According to r2SCAN+rVV10//rev-vdW-DF2, the surface reaction Ru(acac)3(ads) → Ru(acac)2(ads) + acac(ads) on Ru(0001) at an initial Zn coverage of 15.7 nm⁻² (1.59 nm² cell, acac: acetylacetonate) (remark: the same calculation in rev-vdW-DF2 missed its lab check on clean surfaces' barriers; DFT didn't follow the whole path; it binds differently on the clean surface; the clean surface's value is doubtful) has a ΔE_TS relative to the clean surface (gas-phase reference for both) of 3.15 eV. At the rev-vdW-DF2 level, the reaction Ir(cod)(Cp)* → Ir(cyclo[CCHCHCHCH])(cod)* + H* on Ir(111) precovered with 1.2 (Cp) per nm² (1.61 nm² cell, cod: 1,5-cyclooctadiene) (remark: this method missed its lab check on clean surfaces' barriers; it binds differently on the clean surface) shows a ΔE_TS relative to the clean surface (gas-phase reference for both) of 0.41 eV.